First-principles data

α-Al<sub>2</sub>O<sub>3</sub>(0001) after hydroxylation, with 5.1 OH/nm² in terminal and 5.1 OH/nm² in bridging positions, Si atom (in C4H13N2Si; bonded to H and 2 N, and to O of the surface) of the adsorbed product of the step O-H* + SiH(NMe2)3 → O-SiH(NMe2)2* + HNMe2, adsorbed at a surface density of 0.73 × 10¹⁴ per cm²
functional: r²SCAN+rVV10
remark: the product may have lower forms
Si-H bond distance: 1.49 Å
shortest Si-N bond distance: 1.70 Å
Si-N bond length (max): 1.78 Å
Si(adsorbate)-O(surface) bond distance: 1.60 Å
perpendicular height above the outermost heavy atom of the adsorbate-free substrate: 1.0 Å